substitutional As at a Si dangling-bond site back-bonded to three N atoms near the SiO2/Si3N4 interface, in the amorphous Si3N4, 2.0 Å away from interface 1 by HSE06 (remark: one site in one model; a metastable level; the defect moves or rebonds away from this site; this method missed its lab check) => (-1/-2) charge transition level above the VBM of amorphous Si3N4 3.09 eV